[r2SCAN] MgN4Zr3 (space group I4/mmm): rigidity modulus = 173.3 GPa, Young's modulus = 419 GPa
[r2SCAN] Ce2MnN3 (space group Immm): rigidity modulus = 105 GPa, Young's modulus = 258 GPa
[r2SCAN+U] AlCu2FeO4 (space group R-3m): rigidity modulus = 63 GPa, Young's modulus = 169 GPa
[r2SCAN+rVV10] MgIn2Sb2 (space group R-3m): rigidity modulus = 19 GPa, Young's modulus = 50 GPa
[r2SCAN] AlMgN4NbW (space group Pbcm): rigidity modulus = 228 GPa, Young's modulus = 543 GPa
[r2SCAN] lithium metaborate (space group Pca21): rigidity modulus = 122 GPa, Young's modulus = 295 GPa
[r2SCAN+U] Ni9O10 (space group P-1): rigidity modulus = 98 GPa, Young's modulus = 250 GPa
[r2SCAN] TiCoH3 (space group Cmcm): rigidity modulus = 81 GPa, Young's modulus = 207 GPa
[r2SCAN] BeBiO5Ru (space group P-1): rigidity modulus = 79 GPa, Young's modulus = 199 GPa
[r2SCAN] NbNiSi (space group Cmcm): rigidity modulus = 135 GPa, Young's modulus = 339 GPa
[r2SCAN+rVV10] chromium germanium telluride (space group Fdd2): rigidity modulus = 23 GPa, Young's modulus = 57 GPa
[r2SCAN] Na2BaMgI6 (space group R3): rigidity modulus = 7 GPa, Young's modulus = 18 GPa
[r2SCAN] C2NbV (space group R-3m): rigidity modulus = 214 GPa, Young's modulus = 515 GPa
[r2SCAN+U] CrO4Ti (space group I41md): rigidity modulus = 115 GPa, Young's modulus = 297 GPa
[r2SCAN] GdRuO4 (space group Pca21): rigidity modulus = 40 GPa, Young's modulus = 107 GPa
[r2SCAN+U] Fe2Ga2O8V (space group C2/m): rigidity modulus = 72 GPa, Young's modulus = 188 GPa